| crystal | system | functional | remark | A(⁹¹Zr) principal value (smallest in magnitude) [MHz] | intermediate-magnitude principal value of the ⁹¹Zr hyperfine tensor [MHz] | ⁹¹Zr principal hyperfine coupling constant of largest magnitude [MHz] |
|---|---|---|---|---|---|---|
| baddeleyite (zirconium(IV) oxide) | Ga_Zr-Ge_Zr associate, charge 0, spin 1/2, about C1 symmetry, nucleus: Zr with 7 O at 2.04 to 2.37 Å, 4.83 Å from the atom with the most spin | HSE06 | a lower, rearranged state exists; the isotropic part is numerically unsure by about 3 MHz; the isotropic part lacks core polarization | -0.89 | -0.97 | -1.52 |